compound, space group, method, a-axis length [Å], cell length c [Å], ρ_calc [g/cm³], mean NN distance [Å], minimum nearest-neighbour distance [Å]
Ru4FeGa5, P4/mmm, DFT (PBEsol), 2.979, 14.73, 10.28, 2.561, 2.522